Calculated properties

Formula	Space group	System	Theory	Remark	Result
OH-terminated α-cristobalite SiO₂(101) bearing 4.9 single Si–OH groups per square nanometer	-	Co atom (in CoHO2; bonded to O, and to 2 O of the surface) of the adsorbed product of the step O-Co(C5H5)* + H2O2 → O-Co(OOH)* + CpH (earlier: CoCp2 binds at O-H and loses Cp as CpH), coverage 0.61 per nm²	PBEsol ΔSCF on r²SCAN+rVV10 geometries	its lab check passed, but had no case like this; its calibration, in a metal, may not carry over; the product may have lower forms; less sure, as electrons probably drifted into a level that the hole pulls down; about the mean of a spin-split line; functionals disagree widely; less sure for a transition metal in a compound	core-level Co 2p3/2 binding energy (from the vacuum level of the adsorbate-free surface, calibrated to one measured line) 786.29 eV
gas-phase reaction AlH(CH₃)₂ + (CH₃)₃CNH₂ → AlH((CH₃)₃CNH)(CH₃) + CH₄	-	-	ωB97X-D3(BJ)	-	Al-C distance (reacting bond in the first reactant) 1.95 Å; Al-C Mayer bond order (reacting bond in the first reactant) 1.06; Hirshfeld charge on the Al in the first reactant 0.55 e; H-N distance (reacting bond in the second reactant) 1.02 Å; H-N Mayer bond order (reacting bond in the second reactant) 0.99
amorphous In-Zn oxide (In:Zn = 5:1)	-	O atom (bonded to 3 In; 2.98 Å from the defect) at an O vacancy holding one H (charge +1; as H on metal; the missing O was bonded to 2 In and 2 Zn; nearest metals Zn at 1.9 Å, In at 2.2 Å, In at 2.3 Å, Zn at 2.7 Å and In at 3.8 Å)	r2SCAN	such values missed their lab check; a learned potential made the glass	quadrupole coupling C_Q of ¹⁷O 5.10 MHz; field-gradient asymmetry η 0.22
a shorted capacitor of tetragonal (P4mm) KNbO3 (001) between Ru-ended RuAl(001) electrodes	-	16 cation planes thick, ending in NbO2 below and KO above, CsCl-type RuAl strained to fit the film, abrupt single-domain model	r²SCAN+rVV10	not checked against measurements; the electrode is strained by up to 5.8%; sensitive to the k-mesh; carriers spilled into the film in r2SCAN+rVV10, so barriers and fields reflect a pinned band edge, not the interface	difference between the polarities in the two interfaces' mean electron barrier (polarized up minus down) 0.23 eV
clean InAs (110) facet	-	reaction Te (adatom) + As (top layer) → Te (top layer) + As (adatom) (incorporation of an adatom), 1.57 nm² cell	rev-vdW-DF2//r²SCAN+rVV10	not checked against measurements	incorporation energy (negative if favourable) 0.09 eV
clean monoclinic ZrO₂(-111) slab	-	F atom (bonded to W; F-W 1.85 Å) of intact adsorbed WF6, coverage 0.75 per nm²	PBEsol ΔSCF on r²SCAN+rVV10 geometries	not checked against measurements; at best metastable, as a reacted form is lower; less sure, as electrons probably drifted into a level that the hole pulls down	core-level F 1s binding-energy shift (relative to F bonded to W in gaseous WF6) -2.78 eV
one Si atom replacing C in the vicinity of the SiO₂/4H-SiC(1-100) interface	-	1.9 Å into the 4H-SiC from interface 1, at a site bonded to 4 Si	HSE06	one site in one model	net spin moment (charge state +2) 0.00 μB; length of the Si atom's shortest bond, to Si (charge state +2) 2.181 Å; intrinsic atomic orbital (IAO) charge of the Si atom (charge state +2) -0.07 e
monoclinic HfO₂	#14	complex formed by magnesium on the hafnium site and titanium on the hafnium site (Mg_Hf–Ti_Hf), charge -2, atom: Ti with 7 O at 1.80 to 2.37 Å, part of the defect	r2SCAN	-	Bader charge of Ti (ground state) 2.29 e
H₂O adsorbed on Al/Cu-terminated θ-CuAl₂(101)	-	-	rev-vdW-DF2	this method missed its lab check	adsorption energy (negative if bound) -0.56 eV
a 4-atom Ta cluster on Rh(111)	-	unreacted with the surface	r²SCAN+rVV10	this method missed its lab check; the slab's magnetism may be an artefact	energy of the heaped or upright form less the flat-lying form 1.61 eV
a-GeSe	-	reaction Ge-Se + H2O → Ge-OH + H-Se of one molecule with one Ge-Se bond, at one 2.4 Å bond picked for a low product, with the attacked Ge bonded to 4 Se, and the leaving Se to 2 Ge at an angle of 94° to the bond	PBE0-D3(BJ) on r²SCAN+rVV10 geometries	not checked against measurements; a learned potential made the glass	energy of the molecule beside the bond before it reacts (relative to the free gas and the empty glass) -0.09 eV
TS for the abstraction Si(OCH₃)₄ + NH₂ → Si(OCH₂)(OCH₃)₃ + NH₃ in the gas phase	-	doublet path	ωB97X-D3(BJ)	-	magnitude of the imaginary frequency 1804 cm-1; total Hirshfeld charge on the first reactant's atoms 0.09 e; net spin population on the first reactant's atoms 0.46
2nd TS of Sc-O scission in Sc₂O₃ wet etching (etchant HCl, water solvent, cluster model Sc(OH)F(H₂O)-OSc(OH)₂(H₂O))	-	3 further explicit waters, etchant at 1 mol/L, its parts already together, a path on which the metal first binds the new group; at this point: Sc-O breaks	B3LYP-D4/C-PCM	-	Sc-O distance (bond to the leaving group) 3.090 Å; magnitude of the imaginary frequency 78 cm-1
bare Ge(100), with buckled dimers (p(2×2))	-	Cl atom (bonded to B; one of 2 alike) of intact adsorbed BCl3, coverage 0.78 per nm²	r²SCAN ΔSCF on r²SCAN+rVV10 geometries	not checked against measurements; partly dissociated, with a bond stretched by over 18%; at best metastable, as a reacted form is lower	core-level Cl 2p3/2 binding-energy shift (relative to Cl bonded to B in gaseous BCl3) -2.99 eV; initial-state part of the Cl 2p3/2 shift (relative to Cl bonded to B in gaseous BCl3) -1.10 eV; final-state (screening) part of the Cl 2p3/2 shift (relative to Cl bonded to B in gaseous BCl3) -1.89 eV
bare Si0.5Ge0.5(100), with buckled dimers (p(2×2))	-	etch step (*Ge)(*GeF)(*Si)SiF → (*Ge)(*Si)SiF2 + *Ge (F moving from its neighbour; once the site has reacted with 1 F2), 1.22 nm² cell	r²SCAN+rVV10	one random arrangement of the alloy	Si-F distance at the transition state (a bond that the reaction forms) 2.09 Å; Ge-F distance at the transition state (a bond that the reaction breaks) 1.96 Å; lower bound on the transition state's imaginary frequency 223 cm-1
O–H protonic defect at the 180° DW on (110) in tetragonal PbTiO₃	-	with a and b clamped to SrTiO3, charge +1, defect at (0.5, 0.5, 0) of the non-polar parent's cell, one defect per 91 Å² of wall	r²SCAN on r²SCAN+rVV10 geometries	not checked against measurements; uncorrected for its images' field, which can attract the wall	binding energy to the wall (positive if they attract) 0.178 eV; size of its energy difference between the two domains 0.001 eV